We ran GGA-PBEsol on GaGe2Bi(1 1 0) (I-42d, #122) (10.6 Å film) and found that its specific surface energy is 0.65 J/m^2.

When Y2CuGe6(0 1 0) (Amm2, #38) (8.0 Å film) is calculated with GGA-PBEsol, the specific surface energy is 1.01 J/m^2.

When Ir3Si2(11-20) (P-3m1, #164) (4.0 Å film) is calculated with GGA-PBEsol, the specific surface energy is 2.59 J/m^2.

When ZrCoSi(1 0 0) (Pnma, #62) (16.0 Å film) is calculated with rev-vdW-DF2 (remark: doubtful: it includes the strain energy of another functional's geometry), the specific surface energy is 2.58 J/m^2.

When Nb4B2SnAs(11-20) (P-6m2, #187) (8.3 Å film) is calculated with r2SCAN+SOC (remark: doubtful: it includes the strain energy of another functional's geometry), the specific surface energy is 2.52 J/m^2.

When the (001) surface of SrZnCl4 (I41/a) (14.3 Å film) is calculated with optB86b-vdW (remark: doubtful: it includes the strain energy of another functional's geometry), the specific surface energy is 0.35 J/m^2.

We ran DFT-LDA on ScFe4Si2(0 0 1) (P4_2/mnm, #136) (9.3 Å film) (remark: doubtful: it includes the strain energy of another functional's geometry) and found that its specific surface energy is 3.23 J/m^2.

When the (010) surface of Mg5VO6 (C2/m) (4.5 Å film) is calculated with LDA+U+SOC (remark: doubtful: it includes the strain energy of another functional's geometry), the specific surface energy is 2.34 J/m^2.

We ran r²SCAN on the (11-20) surface of La2NiZnO6 (R-3) (8.2 Å film) and found that its specific surface energy is 1.29 J/m^2.

When the (100) surface of La3IrPt2 (C2/m) (6.9 Å film) is calculated with HSE (remark: doubtful: it includes the strain energy of another functional's geometry), the specific surface energy is 1.03 J/m^2.

When NaGeP(11-20) (P6_3mc, #186) (9.0 Å film) is calculated with HISS (remark: doubtful: it includes the strain energy of another functional's geometry), the specific surface energy is 0.82 J/m^2.

We ran r²SCAN on the (010) surface of PbO (P212121) (8.2 Å film) (remark: doubtful: a label or description may not fit the structure that was computed) and found that its specific surface energy is 0.28 J/m^2.

We ran DFT-LDA on the (11-20) surface of SrPdNiZn (R3m) (6.4 Å film) (remark: doubtful: it includes the strain energy of another functional's geometry) and found that its specific surface energy is 1.48 J/m^2.

When MgHf2C(11-20) (R-3m, #166) (4.9 Å film) is calculated with r²SCAN, the specific surface energy is 2.22 J/m^2.

We ran GGA-PBEsol on AuCu3-type YSn3(1 1 1) (Pm-3m, #221) (5.4 Å film) and found that its specific surface energy is 0.64 J/m^2.

When HfAu2Zn(1 1 0) (Fm-3m, #225) (4.6 Å film) is calculated with PET-OMat-S (machine-learned potential), the specific surface energy is 1.05 J/m^2.

We ran WC on ordered Cd0.2Zn0.8S0.4Te0.6(0 1 0) (Cm, #8) (8.3 Å film) (remark: doubtful: it includes the strain energy of another functional's geometry) and found that its specific surface energy is 0.37 J/m^2.

When MgAg8In2(1 0 0) (C2/m, #12) (13.9 Å film) is calculated with DFT-LDA (remark: doubtful: it includes the strain energy of another functional's geometry), the specific surface energy is 1.21 J/m^2.

When the (101) surface of PdNi2Al3 (P4/mmm) (8.3 Å film) is calculated with optB86b-vdW (remark: doubtful: it includes the strain energy of another functional's geometry), the specific surface energy is 2.20 J/m^2.

We ran r²SCAN on alpha-CTa2(11-20) (6.2 Å film) and found that its specific surface energy is 3.78 J/m^2.

We ran DFT-LDA on the (110) surface of MoPAs (C2/m) (11.8 Å film) (remark: doubtful: it includes the strain energy of another functional's geometry) and found that its specific surface energy is 1.66 J/m^2.

When the (010) surface of HgZnS2 (Pna21) (11.9 Å film) is calculated with SevenNet-0+D3(BJ) (machine-learned potential), the specific surface energy is 0.46 J/m^2.

We ran HSE on the (001) surface of Mg8Ga (I4/mmm) (4.4 Å film) (remark: doubtful: it includes the strain energy of another functional's geometry) and found that its specific surface energy is 0.74 J/m^2.

When the (001) surface of SrY2F8 (C2) (10.3 Å film) is calculated with SevenNet-0 (machine-learned potential), the specific surface energy is 0.43 J/m^2.